| Crystal | System | Functional | Remark | Result |
|---|---|---|---|---|
| amorphous SiO2 with 4.1 OH/nm² | band of the rock of CH3 bonded to Si (the highest in wavenumber of 3 such; 3 modes per cell) at the reacting site after the step O-H* + SiMe3Cl → O-SiMe3* + HCl, A_cell = 1.5 nm² | DFT (PBEsol) | not checked against measurements; one small patch, and a learned potential made the glass; the product may have lower forms; rough, from few k-points | total in-plane IR intensity per cell (both components added) 330 km/mol |
| H-covered Si(001)-2×1 | band of the antisymmetric stretch of H bonded to Ge and Si (one mode per cell) at the reacting site after the step H* + H* → H2(g) (with both atoms from the first of two neighbouring top atoms that aren't dimerised (SiH-H and GeH-H); each site atom also has an outer H), 2.4 nm² cell | rev-vdW-DF2 | not checked against measurements; the product may have lower forms | IR intensity per cell from the dynamic dipole normal to the surface 6.4 km/mol |
| pristine β-Si3N4(0001) | band of the C-H stretch of CH2 bonded to C and N (the 3rd highest in wavenumber of 3 such; one mode per cell) at the reacting site after the step Hf(NEtMe)4 → Hf(NEtMe)3* + NEtMe*, A_cell = 1.5 nm² | DFT (PBEsol) | not checked against measurements; the product may have lower forms | IR intensity per cell from the dynamic dipole normal to the surface 5.5 km/mol |